First-principles data

Sc10In3Te3 (P-62m) / r2SCAN+rVV10 / D(E) averaged from about 0.4 eV below to about 0.4 eV above EF 0.760 states/eV per atom
W3Mo3Al2 (Pmm2), Hf substituting for W (site 1 of 2), 1 in 12 / DFT-r2SCAN / unit cell dimension a 4.945 Å / unit cell dimension b 5.010 Å / c lattice constant 4.972 Å / average distance from the dopant site to its 14 nearest neighbors 2.915 Å / change in cell volume per atom 0.976 %
Mn6Ga5Al (Cmmm) / DFT-HSE06 (remark: doubtful: it includes the strain energy of another functional's geometry) / heat of formation 0.0 eV per atom
Rb2ZrBr6, film with its surfaces parallel to the (111) planes, about 12 Å thick (on the ordered crystal's own axes), with Tl for the outermost Rb / DFT-HSE06 / calculated Eg^dir 3.857 eV